[DFT (PBEsol)] Cd2HfTiO6 (space group R3): m_e* = 0.44 m0
[r2SCAN meta-GGA] rock-salt lithium bromide (space group Fm-3m), (001)-oriented surface, film thickness 13.8 Å: electron affinity = 1.18 eV
[SevenNet-l3i5 (machine-learned potential)] PtPd3Ni2Si3 (space group Amm2): bulk modulus K = 189 GPa
[DFT (PBEsol)] NbMo (space group Cmmm), (100) surface, 9.6 Å film: mean nearest-neighbour distance = 2.680 angstrom, height difference between the highest and lowest nuclei in the film = 7.918 angstrom, shortest interatomic distance = 2.620 angstrom